Calculations on Co4GaSn3 (Pmmm) with PET-OMat-S (machine-learned potential) yield an elastic-constant Debye temperature TD of 231.4 K.
With v2-sregTM, we obtain for tetragonal Mg2Y6Ga3Si (I4mm, No. 107) (-1.6% biaxial strain parallel to (001)) a computed E_gap of 0.0 eV.
Calculations on Cr2NiPtN (P4/mmm) with GGA-PBEsol (remark: doubtful: the cell and its end members may not have kept one structure) yield an energy of mixing ΔE_mix (reference states: Ni3PtN and Cr3PtN, both in space group Pm-3m) of 10.20 meV atom⁻¹.
With GGA-PBEsol, we obtain for tetragonal Cr3MnIn2 (P4mm, No. 99) (remark: doubtful) a ΔEf of 0.2 eV per atom.